1. TiWAl6 in P4/mmm, -0.8% biaxial strain in the (001) plane: PBE (001) out-of-plane strain 0.328 %
2. Y2Sc2InN5 in I4/mmm, tetragonal, -2.4% isotropic strain within the (001) plane: PBEsol (001) out-of-plane strain 1.554 %
3. Sc3P2 in P4/m, tetragonal, -0.5% isotropic strain within the (001) plane: PBE (001) out-of-plane strain 0.366 %
4. Sr2TiRuO6 in P4/mbm, tetragonal, -1% isotropic strain within the (001) plane: PBE (001) out-of-plane strain 0.742 %
5. BaPbZr2O6 in I4mm, tetragonal, +0.8% isotropic strain within the (001) plane: PBEsol (001) out-of-plane strain -0.561 %
6. Li2NbSe2 in P-4m2, +0.8% biaxial strain in the (001) plane: r2SCAN (001) out-of-plane strain -0.709 %
7. Pb3SnRu2O9 in P4/mmm, tetragonal, +4.5% isotropic strain within the (001) plane: PBEsol (001) out-of-plane strain -4.351 %
8. Ba2PbSnO6 in P4/mmm, -1.5% biaxial strain in the (001) plane: PBE (001) out-of-plane strain 0.818 %